First-principles data

DFT-r2SCAN predicts that the Σ77 (8-23)[11-2] symmetric tilt grain boundary in bcc W (remark: not checked against measurements) has a work of separation to the crystal's plain, relaxed faces of 5.20 J/m² and a work of cleaving the perfect crystal on the boundary's planes of 8.04 J/m².